Computed values

Crystal  System  Method  Remark  Result
the aqueous cleavage of the Si-O bond of Si(OH)3-OHf(OH)3 (a cluster model of a silicate of Hf) by HF2⁻  3 further explicit waters, etchant at 1 mol/L, associative path  LC-ωPBE-D3(BJ)/SMD//B3LYP-D4  this method missed its lab check; includes the metal's uptake of water; the metal may hold too few waters; forms with a further bridge, which can be much lower, were left out  Gibbs energy of the reactant complex relative to the separated reactants (25 °C) -48.7 kJ/mol; Gibbs energy of the first transition state relative to the separated reactants (Si-F forms and H transfer, 25 °C) 8.2 kJ/mol; Gibbs energy of the intermediate relative to the separated reactants (adduct, 25 °C) -28.1 kJ/mol; Gibbs energy of the second transition state relative to the separated reactants (Si-O breaks, 25 °C) -17.7 kJ/mol; Gibbs energy of the product complex relative to the separated reactants (25 °C) -59.2 kJ/mol
the aqueous oxidation of the Ge-H bond of Ge(SiH3)3-H (a cluster model of SiGe) by peracetic acid  3 further explicit waters, etchant at 1 mol/L, one-step oxidation  PBE0-D3(BJ)/SMD//B3LYP-D4  this method missed its lab check  Gibbs energy of the reactant complex relative to the separated reactants (25 °C) 24.1 kJ/mol; Gibbs energy of the transition state relative to the separated reactants (Ge-O forms, H-O forms, Ge-H breaks and O-O breaks, 25 °C) 97.9 kJ/mol; Gibbs energy of the product complex relative to the separated reactants (25 °C) -329.8 kJ/mol
aqueous reaction Si(SiH3)3-OH + H3PO4 (Si–O cleavage, silicon cluster model)  direct reaction in 1 M etchant without forming an adduct, 3 extra explicit solvent waters  r²SCAN-D4/SMD//B3LYP-D4  this method missed its lab check  Gibbs energy of the reactant complex relative to the separated reactants (25 °C) 14.7 kJ/mol; Gibbs energy of the transition state relative to the separated reactants (Si-O forms, Si-O breaks and H transfer, 25 °C) 60.3 kJ/mol; Gibbs energy of the product complex relative to the separated reactants (25 °C) 2.9 kJ/mol
cleavage of the germanium–hydrogen bond by aqueous F⁻ in germanium modeled as a GeH(GeH3)(OH)–H cluster  3 added explicit waters, c(etchant) = 1 mol/L, along the associative path  LC-ωPBE-D3(BJ)/SMD//B3LYP-D4  this method missed its lab check  Gibbs energy of the reactant complex relative to the separated reactants (25 °C) 30.7 kJ/mol; Gibbs energy of the first transition state relative to the separated reactants (Ge-F forms, 25 °C) 109.0 kJ/mol; Gibbs energy of the first intermediate relative to the separated reactants (adduct, 25 °C) 69.7 kJ/mol; Gibbs energy of the second intermediate relative to the separated reactants (with the bond broken and a new group on the center, 25 °C) 151.5 kJ/mol; Gibbs energy of the product complex relative to the separated reactants (25 °C) 37.7 kJ/mol
the aqueous cleavage of the Si-O bond of Si(CH=CH2)(OH)2-OSiH3 (a cluster model of a low-k film or a silane's monolayer) by HF2⁻  3 further explicit waters, etchant at 1 mol/L, associative path  LC-ωPBE-D3(BJ)/SMD//B3LYP-D4  this method missed its lab check  Gibbs energy of the reactant complex relative to the separated reactants (25 °C) 15.5 kJ/mol; Gibbs energy of the first transition state relative to the separated reactants (Si-F forms, 25 °C) 57.3 kJ/mol; Gibbs energy of the intermediate relative to the separated reactants (adduct, 25 °C) 44.4 kJ/mol; Gibbs energy of the second transition state relative to the separated reactants (Si-O breaks and H transfer, 25 °C) 52.6 kJ/mol; Gibbs energy of the product complex relative to the separated reactants (25 °C) 20.6 kJ/mol
aqueous-phase oxidation of Al(OH)2(H2O)-SbH2 (a model cluster for AlSb) with H2O2 at the Al-Sb bond  3 more waters included explicitly, 1 mol dm⁻³ etchant, oxidation proceeds stepwise  ωB97M-V/C-PCM//B3LYP-D4  this method missed its lab check; includes the metal's uptake of water; the metal may hold too few waters  Gibbs energy of the reactant complex relative to the separated reactants (25 °C) -13.4 kJ/mol; Gibbs energy of the first transition state relative to the separated reactants (Al-O forms, 25 °C) 3.5 kJ/mol; Gibbs energy of the first intermediate relative to the separated reactants (with the bond whole and a new group other than water on the metal, 25 °C) -2.4 kJ/mol; Gibbs energy of the second transition state relative to the separated reactants (3 H transfers, 25 °C) 24.2 kJ/mol; Gibbs energy of the second intermediate relative to the separated reactants (with the bond whole and a new group other than water on the metal, 25 °C) -11.7 kJ/mol; Gibbs energy of the third transition state relative to the separated reactants (Sb-O forms, Al-Sb breaks, O-O breaks and H transfer, 25 °C) 44.6 kJ/mol
aqueous hydrolysis of the Si-N bond of Si(NHSiH3)2(OH)-NHSiH3 (Si3N4 cluster model) assisted by F⁻  3 added explicit waters, c(etchant) = 1 mol/L, along the associative path  r²SCAN-D4/SMD//B3LYP-D4  this method missed its lab check  Gibbs energy of the reactant complex relative to the separated reactants (25 °C) 8.9 kJ/mol; Gibbs energy of the first transition state relative to the separated reactants (Si-O forms and H transfer, 25 °C) 86.2 kJ/mol; Gibbs energy of the first intermediate relative to the separated reactants (adduct, 25 °C) 67.3 kJ/mol; Gibbs energy of the second transition state relative to the separated reactants (2 H transfers, 25 °C) 73.1 kJ/mol; Gibbs energy of the second intermediate relative to the separated reactants (adduct, 25 °C) 38.7 kJ/mol; Gibbs energy of the third transition state relative to the separated reactants (Si-N breaks, 25 °C) 38.9 kJ/mol
aqueous-phase reaction of F⁻ with SiHF2-SiH3 (Si cluster model) that breaks the Si-Si bond  3 added explicit waters, c(etchant) = 1 mol/L, along the associative path  ωB97M-V/C-PCM//B3LYP-D4  this method missed its lab check  Gibbs energy of the reactant complex relative to the separated reactants (25 °C) 26.4 kJ/mol; Gibbs energy of the first transition state relative to the separated reactants (Si-F forms, 25 °C) 32.4 kJ/mol; Gibbs energy of the first intermediate relative to the separated reactants (adduct, 25 °C) -17.7 kJ/mol; Gibbs energy of the second transition state relative to the separated reactants (Si-O forms, 25 °C) 9.5 kJ/mol; Gibbs energy of the second intermediate relative to the separated reactants (adduct, 25 °C) 6.9 kJ/mol; Gibbs energy of the third transition state relative to the separated reactants (Si-Si breaks, 25 °C) 45.3 kJ/mol
aqueous-phase reaction of HF plus H3O⁺ with the titanium silicate model cluster Ti(OH)3–OSi(OH)3 that breaks the Ti–O bond  3 extra explicit H2O, [preassociated etchant] = 1 M, via initial coordination of the entering group to the metal  ωB97M-V/C-PCM//B3LYP-D4  this method missed its lab check; includes the metal's uptake of water; the metal may hold too few waters; forms with a further bridge, which can be much lower, were left out  Gibbs energy of the reactant complex relative to the separated reactants (25 °C) -15.3 kJ/mol; Gibbs energy of the first intermediate relative to the separated reactants (with the bond whole and a new group other than water on the metal, 25 °C) -59.6 kJ/mol; Gibbs energy of the second transition state relative to the separated reactants (H transfer, 25 °C) -26.6 kJ/mol; Gibbs energy of the second intermediate relative to the separated reactants (with the bond whole and a new group other than water on the metal, 25 °C) -31.9 kJ/mol; Gibbs energy of the third transition state relative to the separated reactants (Ti-O breaks, 25 °C) -23.7 kJ/mol; Gibbs energy of the product complex relative to the separated reactants (25 °C) -25.8 kJ/mol
Ge–O bond cleavage in GeCl(OH)2-OGeH3 (a cluster model of GeO2) by HCl in aqueous solution  extra explicit H2O: 3, etchant: 1 mol/L, preassociated, mechanism: associative  LC-ωPBE-D3(BJ)/SMD//B3LYP-D4  this method missed its lab check  Gibbs energy of the reactant complex relative to the separated reactants (25 °C) 12.6 kJ/mol; Gibbs energy of the first transition state relative to the separated reactants (Ge-Cl forms, 25 °C) 37.9 kJ/mol; Gibbs energy of the first intermediate relative to the separated reactants (adduct, 25 °C) 27.8 kJ/mol; Gibbs energy of the second intermediate relative to the separated reactants (adduct, 25 °C) 18.1 kJ/mol; Gibbs energy of the third transition state relative to the separated reactants (Ge-O breaks, 25 °C) 35.4 kJ/mol; Gibbs energy of the product complex relative to the separated reactants (25 °C) 16.6 kJ/mol
aqueous-phase H2O2 oxidation of the SiF3-SiH3 cluster model of Si at its Si-Si bond  3 more waters included explicitly, 1 mol dm⁻³ etchant, oxidation proceeds stepwise  ωB97M-V/SMD//B3LYP-D4  this method missed its lab check  Gibbs energy of the reactant complex relative to the separated reactants (25 °C) 25.8 kJ/mol; Gibbs energy of the first transition state relative to the separated reactants (Si-O forms, 25 °C) 32.8 kJ/mol; Gibbs energy of the first intermediate relative to the separated reactants (adduct, 25 °C) 32.0 kJ/mol; Gibbs energy of the second intermediate relative to the separated reactants (adduct, 25 °C) 28.9 kJ/mol; Gibbs energy of the third transition state relative to the separated reactants (Si-O forms, Si-Si breaks, O-O breaks and H transfer, 25 °C) 63.0 kJ/mol; Gibbs energy of the product complex relative to the separated reactants (25 °C) -521.9 kJ/mol
Ga–N bond cleavage in Ga(OH)2(H2O)-NHGa(OH)2(H2O) (a cluster model of GaN) by HBr in aqueous solution  3 extra explicit H2O, [preassociated etchant] = 1 M, via initial coordination of the entering group to the metal  LC-ωPBE-D3(BJ)/SMD//B3LYP-D4  this method missed its lab check; includes the metal's uptake of water; the metal may hold too few waters; forms with a further bridge, which can be much lower, were left out  Gibbs energy of the reactant complex relative to the separated reactants (25 °C) -29.0 kJ/mol; Gibbs energy of the first transition state relative to the separated reactants (Ga-Br forms, 25 °C) -14.4 kJ/mol; Gibbs energy of the intermediate relative to the separated reactants (with the bond whole and a new group other than water on the metal, 25 °C) -48.6 kJ/mol; Gibbs energy of the second transition state relative to the separated reactants (Ga-N breaks, 25 °C) 16.7 kJ/mol; Gibbs energy of the product complex relative to the separated reactants (25 °C) -61.5 kJ/mol
the aqueous cleavage of the Si-H bond of SiF3-H by HF2⁻  3 further explicit waters, etchant at 1 mol/L, associative path  PBE0-D3(BJ)/SMD//B3LYP-D4  this method missed its lab check  Gibbs energy of the reactant complex relative to the separated reactants (25 °C) 32.4 kJ/mol; Gibbs energy of the first intermediate relative to the separated reactants (adduct, 25 °C) -19.2 kJ/mol; Gibbs energy of the second transition state relative to the separated reactants (Si-F forms and 2 H transfers, 25 °C) 4.8 kJ/mol; Gibbs energy of the second intermediate relative to the separated reactants (adduct, 25 °C) -5.7 kJ/mol; Gibbs energy of the third transition state relative to the separated reactants (Si-H breaks and H transfer, 25 °C) 4.0 kJ/mol; Gibbs energy of the product complex relative to the separated reactants (25 °C) -118.2 kJ/mol
aqueous cleavage of the In-O bond of In(OH)2(H2O)-OGa(OH)2(H2O) (a cluster model of an oxide of In, Ga, Zn or Sn, such as IGZO or ITO) by HF  microsolvated by 3 extra waters, 1 mol/L etchant, metal binds the entering ligand first  PBE0-D3(BJ)/SMD//B3LYP-D4  this method missed its lab check; includes the metal's uptake of water; the metal may hold too few waters; forms with a further bridge, which can be much lower, were left out  Gibbs energy of the reactant complex relative to the separated reactants (25 °C) -58.0 kJ/mol; Gibbs energy of the first transition state relative to the separated reactants (In-F forms and In-O breaks, 25 °C) -17.3 kJ/mol; Gibbs energy of the intermediate relative to the separated reactants (with the bond whole and a new group other than water on the metal, 25 °C) -64.8 kJ/mol; Gibbs energy of the second transition state relative to the separated reactants (In-O breaks, 25 °C) -30.3 kJ/mol; Gibbs energy of the product complex relative to the separated reactants (25 °C) -44.5 kJ/mol
Si-H bond cleavage in Si(GeH3)(OH)2-H (a cluster model of SiGe) by F⁻ in aqueous solution  3 added explicit waters, c(etchant) = 1 mol/L, along the associative path  PBE0-D3(BJ)/SMD//B3LYP-D4  this method missed its lab check  Gibbs energy of the reactant complex relative to the separated reactants (25 °C) 11.1 kJ/mol; Gibbs energy of the first transition state relative to the separated reactants (Si-F forms, 25 °C) 40.5 kJ/mol; Gibbs energy of the first intermediate relative to the separated reactants (adduct, 25 °C) 28.3 kJ/mol; Gibbs energy of the second transition state relative to the separated reactants (Si-H breaks, 25 °C) 64.2 kJ/mol; Gibbs energy of the second intermediate relative to the separated reactants (with the bond broken and a new group on the center, 25 °C) 49.6 kJ/mol; Gibbs energy of the third transition state relative to the separated reactants (H transfer, 25 °C) 66.9 kJ/mol
H3O⁺-mediated Si–O bond hydrolysis in SiF3–OSi(OSiH3)3 (SiO2 cluster model) in aqueous solution  3 added explicit waters, c(etchant) = 1 mol/L, along the associative path  ωB97M-V/C-PCM//B3LYP-D4  this method missed its lab check; probably too high, as the hydronium must stay beside the bond  Gibbs energy of the reactant complex relative to the separated reactants (25 °C) 46.9 kJ/mol; Gibbs energy of the first transition state relative to the separated reactants (Si-O forms, 25 °C) 66.9 kJ/mol; Gibbs energy of the first intermediate relative to the separated reactants (adduct, 25 °C) 64.2 kJ/mol; Gibbs energy of the second intermediate relative to the separated reactants (adduct, 25 °C) 88.8 kJ/mol; Gibbs energy of the third transition state relative to the separated reactants (H transfer, 25 °C) 79.8 kJ/mol; Gibbs energy of the third intermediate relative to the separated reactants (adduct, 25 °C) 74.4 kJ/mol
the aqueous cleavage of the Si-N bond of Si(OH)3-NHSiH3 (a cluster model of silicon nitride) by OH⁻  3 further explicit waters, etchant at 1 mol/L, associative path  DLPNO-CCSD(T)/CBS//B3LYP-D4 plus ωB97M-V/SMD solvation  this method missed its lab check  Gibbs energy of the reactant complex relative to the separated reactants (25 °C) -10.1 kJ/mol; Gibbs energy of the first transition state relative to the separated reactants (Si-O forms, 25 °C) 40.7 kJ/mol; Gibbs energy of the first intermediate relative to the separated reactants (adduct, 25 °C) 11.1 kJ/mol; Gibbs energy of the second transition state relative to the separated reactants (H transfer, 25 °C) 50.0 kJ/mol; Gibbs energy of the second intermediate relative to the separated reactants (adduct, 25 °C) 35.8 kJ/mol; Gibbs energy of the third transition state relative to the separated reactants (Si-N breaks, 25 °C) 39.3 kJ/mol
reaction Si(OH)3-OAl(OH)2(H2O) + HF2⁻ (aqueous Si–O cleavage, Al silicate cluster model)  3 added explicit waters, c(etchant) = 1 mol/L, along the associative path  ωB97M-V/C-PCM//B3LYP-D4  this method missed its lab check; includes the metal's uptake of water; the metal may hold too few waters; forms with a further bridge, which can be much lower, were left out  Gibbs energy of the reactant complex relative to the separated reactants (25 °C) -15.7 kJ/mol; Gibbs energy of the first transition state relative to the separated reactants (Si-F forms and H transfer, 25 °C) 34.0 kJ/mol; Gibbs energy of the first intermediate relative to the separated reactants (adduct, 25 °C) 23.2 kJ/mol; Gibbs energy of the second transition state relative to the separated reactants (3 H transfers, 25 °C) 33.0 kJ/mol; Gibbs energy of the second intermediate relative to the separated reactants (adduct, 25 °C) -6.6 kJ/mol; Gibbs energy of the third transition state relative to the separated reactants (Si-O breaks, 25 °C) 9.6 kJ/mol
aqueous oxidation of the Si-H bond of Si(NH2)3-H (a cluster model of hydrogen-rich nitride or polysilazane) by HO2⁻  3 more waters included explicitly, 1 mol dm⁻³ etchant, oxidation proceeds stepwise  LC-ωPBE-D3(BJ)/SMD//B3LYP-D4  this method missed its lab check  Gibbs energy of the reactant complex relative to the separated reactants (25 °C) 15.4 kJ/mol; Gibbs energy of the first transition state relative to the separated reactants (Si-O forms, 25 °C) 41.1 kJ/mol; Gibbs energy of the intermediate relative to the separated reactants (adduct, 25 °C) 24.9 kJ/mol; Gibbs energy of the second transition state relative to the separated reactants (H-O forms, Si-H breaks, O-O breaks and H transfer, 25 °C) 89.1 kJ/mol; Gibbs energy of the product complex relative to the separated reactants (25 °C) -437.2 kJ/mol
aqueous-phase reaction of HF plus H3O⁺ with the tin silicate model cluster Sn(OH)3–OSi(OH)3 that breaks the Sn–O bond  3 extra explicit H2O, [preassociated etchant] = 1 M, via initial coordination of the entering group to the metal  PBE0-D3(BJ)/SMD//B3LYP-D4  this method missed its lab check; includes the metal's uptake of water; the metal may hold too few waters; forms with a further bridge, which can be much lower, were left out  Gibbs energy of the reactant complex relative to the separated reactants (25 °C) -48.1 kJ/mol; Gibbs energy of the first transition state relative to the separated reactants (Sn-F forms, 25 °C) -2.9 kJ/mol; Gibbs energy of the first intermediate relative to the separated reactants (with the bond whole and a new group other than water on the metal, 25 °C) -80.1 kJ/mol; Gibbs energy of the second intermediate relative to the separated reactants (with the bond whole and a new group other than water on the metal, 25 °C) -51.3 kJ/mol; Gibbs energy of the third transition state relative to the separated reactants (Sn-O breaks, 25 °C) -19.3 kJ/mol; Gibbs energy of the product complex relative to the separated reactants (25 °C) -54.8 kJ/mol
Si–O bond cleavage in Si(OH)3-OSi(OH)3 (a cluster model of SiO2) by F⁻ in aqueous solution  no further explicit waters, etchant at 1 mol/L, associative path  PBE0-D3(BJ)/SMD//B3LYP-D4  this method missed its lab check; with so few waters the separated reactants lie too high, so the etchant seems too reactive  Gibbs energy of the reactant complex relative to the separated reactants (25 °C) -71.2 kJ/mol; Gibbs energy of the first transition state relative to the separated reactants (Si-F forms, 25 °C) -38.9 kJ/mol; Gibbs energy of the intermediate relative to the separated reactants (adduct, 25 °C) -59.8 kJ/mol; Gibbs energy of the second transition state relative to the separated reactants (Si-O breaks, 25 °C) -23.4 kJ/mol; Gibbs energy of the product complex relative to the separated reactants (25 °C) -41.5 kJ/mol
the aqueous cleavage of the Si-H bond of SiH2(GeH3)-H (a cluster model of SiGe) by water  3 further explicit waters, in pure water, direct path with no adduct  PBE0-D3(BJ)/SMD//B3LYP-D4  this method missed its lab check  Gibbs energy of the reactant complex relative to the separated reactants (25 °C) 21.5 kJ/mol; Gibbs energy of the transition state relative to the separated reactants (Si-O forms, Si-H breaks and 4 H transfers, 25 °C) 120.0 kJ/mol; Gibbs energy of the product complex relative to the separated reactants (25 °C) -28.6 kJ/mol
the aqueous cleavage of the Sc-O bond of Sc(OH)2(H2O)-OSc(OH)2(H2O) (a cluster model of Sc2O3) by HCl  3 further explicit waters, etchant at 1 mol/L, its parts already together, a path on which the metal first binds the new group  r²SCAN-D4/SMD//B3LYP-D4  this method missed its lab check; includes the metal's uptake of water; the metal may hold too few waters; forms with a further bridge, which can be much lower, were left out  Gibbs energy of the reactant complex relative to the separated reactants (25 °C) -97.8 kJ/mol; Gibbs energy of the first transition state relative to the separated reactants (Sc-Cl forms, 25 °C) -84.0 kJ/mol; Gibbs energy of the intermediate relative to the separated reactants (with the bond whole and a new group other than water on the metal, 25 °C) -110.8 kJ/mol; Gibbs energy of the second transition state relative to the separated reactants (Sc-O breaks, 25 °C) -52.4 kJ/mol; Gibbs energy of the product complex relative to the separated reactants (25 °C) -81.2 kJ/mol
aqueous-phase oxidation of GeH(OH)2-SiH3 (a model cluster for SiGe) with H2O2 at the Ge-Si bond  3 more waters included explicitly, 1 mol dm⁻³ etchant, oxidation proceeds stepwise  ωB97M-V/SMD//B3LYP-D4  this method missed its lab check  Gibbs energy of the reactant complex relative to the separated reactants (25 °C) 20.8 kJ/mol; Gibbs energy of the first intermediate relative to the separated reactants (with the bond whole, 25 °C) 82.2 kJ/mol; Gibbs energy of the second transition state relative to the separated reactants (Ge-Si breaks and H transfer, 25 °C) 87.9 kJ/mol; Gibbs energy of the second intermediate relative to the separated reactants (with the bond broken and nothing in its place, 25 °C) 27.2 kJ/mol; Gibbs energy of the third intermediate relative to the separated reactants (with the bond broken and nothing in its place, 25 °C) 33.8 kJ/mol; Gibbs energy of the fourth transition state relative to the separated reactants (Si-O breaks and 3 H transfers, 25 °C) 58.2 kJ/mol
AcOOH-mediated oxidation of the silicon model compound Si(SiH3)3–SiH3 at its Si–Si bond in water  extra explicit H2O: 3, etchant: 1 mol/L, mechanism: one-step oxidation  PBE0-D3(BJ)/SMD//B3LYP-D4  this method missed its lab check  Gibbs energy of the reactant complex relative to the separated reactants (25 °C) 21.8 kJ/mol; Gibbs energy of the transition state relative to the separated reactants (2 Si-O bonds form, Si-Si breaks, O-O breaks and 3 H transfers, 25 °C) 96.6 kJ/mol; Gibbs energy of the product complex relative to the separated reactants (25 °C) -421.2 kJ/mol
the aqueous cleavage of the Si-O bond of Si(CH3)3-OSi(OH)3 (a cluster model of a silylated oxide or low-k film) by OH⁻  3 further explicit waters, etchant at 1 mol/L, associative path  ωB97M-V/SMD//B3LYP-D4  this method missed its lab check  Gibbs energy of the reactant complex relative to the separated reactants (25 °C) -10.4 kJ/mol; Gibbs energy of the first transition state relative to the separated reactants (Si-O forms, 25 °C) 69.1 kJ/mol; Gibbs energy of the intermediate relative to the separated reactants (adduct, 25 °C) 59.1 kJ/mol; Gibbs energy of the second transition state relative to the separated reactants (Si-O breaks, 25 °C) 65.8 kJ/mol; Gibbs energy of the product complex relative to the separated reactants (25 °C) 2.8 kJ/mol
silicon nitride wet-etch step in which aqueous HF with acetic acid breaks the Si-N bond of the model cluster SiF3-N(SiH3)2  extra explicit H2O: 3, etchant: 1 mol/L, preassociated, mechanism: associative  PBE0-D3(BJ)/SMD//B3LYP-D4  this method missed its lab check  Gibbs energy of the reactant complex relative to the separated reactants (25 °C) 31.4 kJ/mol; Gibbs energy of the first transition state relative to the separated reactants (Si-F forms and H transfer, 25 °C) 34.1 kJ/mol; Gibbs energy of the first intermediate relative to the separated reactants (adduct, 25 °C) -0.9 kJ/mol; Gibbs energy of the second transition state relative to the separated reactants (H transfer, 25 °C) 24.9 kJ/mol; Gibbs energy of the second intermediate relative to the separated reactants (adduct, 25 °C) 9.7 kJ/mol; Gibbs energy of the third transition state relative to the separated reactants (Si-O forms, 25 °C) 20.7 kJ/mol
the aqueous cleavage of the Si-Si bond of Si(SiH3)(OH)2-SiH3 (a cluster model of silicon) by acid hydrolysis with H3O⁺  3 further explicit waters, etchant at 1 mol/L, direct path with no adduct  ωB97M-V/SMD//B3LYP-D4  this method missed its lab check; probably too high, as the hydronium must stay beside the bond  Gibbs energy of the reactant complex relative to the separated reactants (25 °C) 31.6 kJ/mol; Gibbs energy of the transition state relative to the separated reactants (Si-O forms, Si-Si breaks and 3 H transfers, 25 °C) 136.0 kJ/mol; Gibbs energy of the product complex relative to the separated reactants (25 °C) -69.6 kJ/mol
Ge-O bond breaking by HF2⁻(aq) in GeO2 modeled as a Ge(OH)3-OGeH3 cluster  3 added explicit waters, c(etchant) = 1 mol/L, along the associative path  PBE0-D3(BJ)/SMD//B3LYP-D4  this method missed its lab check  Gibbs energy of the reactant complex relative to the separated reactants (25 °C) 10.6 kJ/mol; Gibbs energy of the first transition state relative to the separated reactants (Ge-F forms, 25 °C) 41.7 kJ/mol; Gibbs energy of the first intermediate relative to the separated reactants (adduct, 25 °C) 16.6 kJ/mol; Gibbs energy of the second transition state relative to the separated reactants (H transfer, 25 °C) 27.0 kJ/mol; Gibbs energy of the second intermediate relative to the separated reactants (adduct, 25 °C) 16.6 kJ/mol; Gibbs energy of the third transition state relative to the separated reactants (Ge-O breaks, 25 °C) 24.9 kJ/mol
aqueous-phase Si–C scission by F⁻ in the Si(CH2SiH3)2(OH)-CH2SiH3 cluster model of SiC or SiCO  3 added explicit waters, c(etchant) = 1 mol/L, along the associative path  r²SCAN-D4/SMD//B3LYP-D4  this method missed its lab check  Gibbs energy of the reactant complex relative to the separated reactants (25 °C) 16.5 kJ/mol; Gibbs energy of the intermediate relative to the separated reactants (adduct, 25 °C) 62.9 kJ/mol; Gibbs energy of the second transition state relative to the separated reactants (Si-C breaks and H transfer, 25 °C) 138.6 kJ/mol; Gibbs energy of the product complex relative to the separated reactants (25 °C) -51.3 kJ/mol
H3O⁺-assisted cleavage of the Si–O bond by H3PO4 in water for the Si(OSiH3)F2-OSiH3 cluster model of SiO2  extra explicit H2O: 3, etchant: 1 mol/L, preassociated, mechanism: associative  PBE0-D3(BJ)/SMD//B3LYP-D4  this method missed its lab check  Gibbs energy of the reactant complex relative to the separated reactants (25 °C) 25.1 kJ/mol; Gibbs energy of the first intermediate relative to the separated reactants (adduct, 25 °C) 54.4 kJ/mol; Gibbs energy of the second intermediate relative to the separated reactants (adduct, 25 °C) 46.2 kJ/mol; Gibbs energy of the third intermediate relative to the separated reactants (adduct, 25 °C) 58.8 kJ/mol; Gibbs energy of the third transition state relative to the separated reactants (Si-O breaks, 25 °C) 63.3 kJ/mol; Gibbs energy of the product complex relative to the separated reactants (25 °C) 37.7 kJ/mol
the aqueous cleavage of the Si-N bond of Si(NH2)2F-NHSiH3 (a cluster model of silicon nitride) by water (helped by F⁻)  3 further explicit waters, etchant at 1 mol/L, associative path  PBE0-D3(BJ)/SMD//B3LYP-D4  this method missed its lab check  Gibbs energy of the reactant complex relative to the separated reactants (25 °C) 17.3 kJ/mol; Gibbs energy of the first transition state relative to the separated reactants (Si-O forms and H transfer, 25 °C) 63.6 kJ/mol; Gibbs energy of the first intermediate relative to the separated reactants (adduct, 25 °C) 39.4 kJ/mol; Gibbs energy of the second transition state relative to the separated reactants (2 H transfers, 25 °C) 42.6 kJ/mol; Gibbs energy of the second intermediate relative to the separated reactants (adduct, 25 °C) -15.3 kJ/mol; Gibbs energy of the third transition state relative to the separated reactants (2 H transfers, 25 °C) 45.4 kJ/mol